Calculated properties

- am-InGaZnO₄, In atom (neighbours O at 2.00, 2.11, 2.17, 2.24 and 2.25 Å; nearest metal Ga at 3.09 Å; 2.81 Å from the defect) at interstitial H (charge +1; as a hydroxyl; nearest metals Zn at 2.4 Å, Ga at 2.5 Å, In at 2.8 Å, In at 2.9 Å and Zn at 2.9 Å): r²SCAN (remark: not checked against measurements; a learned potential made the glass; includes a lasting rearrangement of the glass; without the cell's charged background, about 0.2 eV higher per unit of positive charge; with the core hole its sign may differ) initial-state In 1s core-level binding energy shift relative to the In average in the defect-free film 0.18 eV, initial-state ΔBE(In 1s) vs. the same atom without the defect 0.36 eV
- a-InGaZnO (In:Ga:Zn = 5:1:3), In atom (bonded to 5 O; 3.58 Å from the defect) at interstitial H (charge +1; as a hydroxyl; nearest metals In at 2.5 Å, In at 2.5 Å, In at 3.0 Å, In at 3.0 Å and In at 3.0 Å): r²SCAN (remark: not checked against measurements; a learned potential made the glass; without the cell's charged background, about 0.2 eV higher per unit of positive charge; with the core hole its sign may differ) initial-state In 1s core-level binding energy shift relative to the In average in the defect-free film 0.54 eV, initial-state ΔBE(In 1s) vs. the same atom without the defect 0.00 eV